{"compound": "orthorhombic La₅Ni₂Al₃", "space_group": "#63", "method": "r2SCAN", "volume [A^3/atom]": 25.6}
{"compound": "Ca3MgPt8", "space_group": "R-3m", "method": "r2SCAN", "enthalpy of formation [eV atom⁻¹]": -0.81}